We ran r2SCAN on Cu$_{3}$Pt$_{2}$Pd$_{4}$ (#12) and found that its nearest neighbours (Pd–Cu) is 2.60 Å and its nearest neighbours (Pt–Cu) is 2.63 Å.

When C$_{2}$H$_{12}$Cl$_{4}$N$_{4}$O$_{2}$OsS$_{2}$ (#81) is calculated with r²SCAN+rVV10, the nearest neighbours (O–H) is 0.97 Å, the nearest neighbours (N–H) is 1.01 Å, the nearest neighbours (C–N) is 1.31 Å, the nearest neighbours (C–S) is 1.75 Å, the nearest neighbours (Os–S) is 2.27 Å and the nearest neighbours (Os–Cl) is 2.35 Å.